trigonal Mg2Al2Se5 (space group P-3m1)
functional: HSE06
calculated smallest direct gap: 2.14 eV
calculated Eg (with SOC): 2.00 eV

tetragonal Ca2LaTi2N5 (space group I4/mmm)
functional: r2SCAN
net spin moment: 0.00 Bohr magnetons per atom

orthorhombic Mn2NiPtSi2 (space group Pmc2_1)
functional: r2SCAN
formation energy: -0.59 eV/atom

tetragonal LuCr2Ga4 (space group I4/mmm)
functional: r2SCAN
density: 8.10 g cm⁻³
energy relative to competing phases: 38 meV/atom
atomisation energy per atom: 3.54 eV/atom
DOS at the Fermi level: 0.31 per eV per atom